| Crystal | Case | Functional | Remark | Vacuum level difference between the polar faces (positive minus negative) [eV] |
|---|---|---|---|---|
| a free-standing (001) film of 6 cation layers cut from polar orthorhombic (Pca21) HfO2 | polar axis c, with 1 H2O taken up on each face and 1 × (H⁺ taken off on the positive face and H⁺ added on the negative face) per 26 Å² cell | PBEsol on r2SCAN+rVV10 geometries | not checked against measurements; sensitive to the arrangement of H | 1.25 |